## In2NSb in No. 160
GGA-PBEsol results
ΔEf: 0.13 eV atom⁻¹

## ordered Cd0.75Zn0.25Te0.5Se0.5 in No. 35, +1% (010) biaxial strain, out-of-plane dimension fixed
PBE0@PBE results
theoretical minimum direct energy gap: 1.878 eV

## β-molybdenum digermanide, ε_biax = +1% in the (001) plane
GGA-PBEsol results
minimum optical phonon frequency ω_min at the Γ point (imaginary modes negative): 185.1 1/cm

## InScN2 in P4/mmm, on the lattice of YScN2
DFT-LDA results
minimum optical phonon frequency ω_min at the Γ point (imaginary modes negative): 91.93 1/cm

## Lu2MnS4 in Fd-3m
GGA-PBE results
maximum atom-resolved spin moment: 4.667 μ_B

## Ga3B3N4P2 in No. 156
MACE-MPA-0 (machine-learned potential) results
remark: doubtful: it includes the strain energy of another functional's geometry
ΔEf: 0.13 eV atom⁻¹

## kesterite ZnAg2SiSe4, uniaxial strain ∥ [100]: +2%, transverse dimensions constant
GGA-PBE results
mean nearest-neighbor separation: 2.443 Å
smallest first-neighbour distance of silver: 2.671 Å
first-shell Ag bond distance (max.): 2.724 Å

## molybdenum disulphide (MoS2), 2D sheet
GGA-PBEsol results
work function Φ: 5.73 eV

## ordered Ge1.5Si1.5N4 in No. 174, ε_biax = +3% in the (0001) plane
PBE+D3 results
remark: doubtful
mh* (harmonic average over directions): 2.186 m_e

## Pt7NiGe3Si5 in Pm
GGA-PBEsol results
ΔEf: -0.63 eV atom⁻¹

## Ni3Tb3As4 in No. 220
GGA-PBE results
atomic volume: 18.6 A^3/atom

## scandium tantalate (ScTaO4) in No. 115
GGA-PBEsol results
ΔEf: -3.17 eV atom⁻¹